Computed values

Compound & Symmetry & Method & Remark & Formation energy [eV/atom] \\
\hline
Ta$_3$Ni & Pm-3m, no. 221 & MACE-MPA-0 (machine-learned potential) & - & 0.05 \\
TiSiO$_4$ & I-4m2, no. 119 & RPBE & doubtful: it includes the strain energy of another functional's geometry & -2.72 \\
Ti$_2$VCN$_2$ & I4mm, no. 107 & PET-OMat-S (machine-learned potential) & - & -1.26 \\
TiCuIrAl & F-43m, no. 216 & DFT-PBEsol & - & -0.66 \\
ordered AlP$_{0.25}$Sb$_{0.75}$ & R3m, no. 160 & DFT-PBEsol & - & -0.17 \\
SnSiO$_3$ & R-3, no. 148 & DFT-PBE & doubtful: it includes the strain energy of another functional's geometry & -2.05 \\
Hf$_2$TiNbN$_4$ & I-4m2, no. 119 & DFT-PBEsol & - & -1.70 \\
Ge$_2$Sn & I4$_1$/amd, no. 141 & DFT-r2SCAN & - & 0.05 \\
TiCuAl$_2$ & P4/mmm, no. 123 & PET-MAD-S 1.6 (machine-learned potential) & - & -0.36 \\
Ag$_2$Sn & Fm-3m, no. 225 & MACE-MPA-0 (machine-learned potential) & - & 0.12 \\
Heusler LuPd$_2$Sn & - & AM05 & doubtful: it includes the strain energy of another functional's geometry & -0.92 \\
YScAl$_2$N$_4$ & R-3m, no. 166 & PET-MAD-S 1.6 (machine-learned potential) & - & -1.63 \\
chalcopyrite LiAlTe$_2$ & - & PET-OMAD-S (machine-learned potential) & - & -0.66 \\
ordered Ti$_{0.5}$Zr$_{0.5}$C & I4$_1$/amd, no. 141 & PW91 & doubtful: it includes the strain energy of another functional's geometry & -0.89 \\
Na$_2$ZnGe & F-43m, no. 216 & PBEsol+D3(BJ) & doubtful: it includes the strain energy of another functional's geometry & -0.06 \\
HfSiC$_2$ & P-4m2, no. 115 & vdW-DF-cx & - & -0.01 \\
Al2NP & P-4m2 & DFT (LDA) & - & -0.87 \\
WMoB & P3m1 & DFT-PBE & doubtful: it includes the strain energy of another functional's geometry & -0.18 \\
BaAlSi & P-6m2, no. 187 & PET-OMAD-S (machine-learned potential) & - & -0.39 \\
Cd$_3$Se$_2$Te & P-3m1, no. 164 & DFT-PBEsol & - & -0.39 \\
Ca2 N2 Pb1 & I4/mmm & PET-OMat-S (machine-learned potential) & - & -0.43 \\
2H delafossite CuGaO$_2$ & - & DFT-PBEsol & - & -1.38 \\
HfMoSi & P3m1, no. 156 & PET-OMAD-S (machine-learned potential) & - & -0.09 \\
ZrS & P4/nmm, no. 129 & DFT-r2SCAN & - & -1.69 \\